PBE+D3(BJ) predicts that Al substituting for Sn in TaSnSe4 (P-3m1) (1 in 4) has a unit-cell parameter a of 3.602 Å, a c-axis length of 12.10 Å, an average nearest-neighbor distance at the 6-coordinate dopant site of 2.549 Å and a per-atom volume change ΔV/V$_0$ of -2.469 %. DFT (r2SCAN) predicts that a substitutional Au impurity at the Pt site (Au_Pt) in Rb₂PtCl₄ (rubidium tetrachloroplatinate(II)) (P4/mmm) (1 in 4) has a unit-cell parameter a of 7.244 Å, a c-axis length of 4.353 Å, an average nearest-neighbor distance at the 4-coordinate dopant site of 2.441 Å and a per-atom volume change ΔV/V$_0$ of 0.761 %. DFT (PBEsol) gives ordered Cu$_2$Cd$_{0.5}$Zn$_{0.5}$SnS$_4$ (P$\bar{4}$2m) a unit-cell parameter a of 5.457 Å and a c-axis length of 10.82 Å. DFT (PBEsol) gives ordered Si$_{0.5}$Ge$_{0.5}$ (P1) a unit-cell parameter a of 3.938 Å, a unit cell dimension b of 6.801 Å and a c-axis length of 6.803 Å.